First-principles data

Formula & System & Theory & Remark & C_Q(⁶⁷Zn) [MHz] & Asymmetry η$_Q$ of the quadrupole coupling tensor \\
\hline
InGaZnO$_4$ in a low-density amorphous state at 5.24 g/cm³ & Zn atom (neighbours O at 1.92, 1.96, 2.04 and 2.21 Å; nearest metal Zn at 2.87 Å; 3.07 Å from the defect) at an O vacancy (charge +2; the missing O was bonded to 2 In and 2 Zn; nearest metals Zn at 2.3 Å, Zn at 3.1 Å, In at 3.1 Å and In at 3.2 Å) & DFT-r2SCAN & such values missed their lab check; a learned potential made the glass & -25.5 & 0.24 \\